Simulation summary

Calculations on tetragonal barium calcium tungstate (Ba$_2$CaWO$_6$) (I4/m) with r2SCAN shifted to the HSE06 gap yield a refractive index n (λ → ∞) of 2.05, a high-frequency dielectric constant of 4.20, a RI at 589 nm of 2.10, a Δn (long-wavelength limit) of 0.007, a birefringence value (Δn) at λ = 589 nm of 0.007 and an Abbe no. of 28. With r2SCAN+U shifted to the HSE06 gap, we obtain for TiV2MoO6 (R3) a refractive index n (λ → ∞) of 2.64, a high-frequency dielectric constant of 6.97, a RI at 589 nm of 2.30, a Δn (long-wavelength limit) of 0.032, a birefringence value (Δn) at λ = 589 nm of 1.487 and an optical absorption edge at 1 μm⁻¹ (direct transitions only) of 1.86 eV. Calculations on monoclinic C$_{16}$H$_{10}$N$_4$O$_8$Zn$_2$ (P2$_1$/c) with r2SCAN+rVV10 shifted to the HSE06 gap yield a refractive index n (λ → ∞) of 1.77, a high-frequency dielectric constant of 3.13, a RI at 589 nm of 1.84, a Δn (long-wavelength limit) of 0.425, a birefringence value (Δn) at λ = 589 nm of 0.521 and an Abbe no. of 13. With r2SCAN shifted to the HSE06 gap, we obtain for trigonal CrBiPoO$_6$ (P$\bar{3}$1c) a refractive index n (λ → ∞) of 2.84, a high-frequency dielectric constant of 8.07, a RI at 589 nm of 3.02, a Δn (long-wavelength limit) of 0.566, a birefringence value (Δn) at λ = 589 nm of 0.356 and an optical absorption edge at 1 μm⁻¹ (direct transitions only) of 1.49 eV.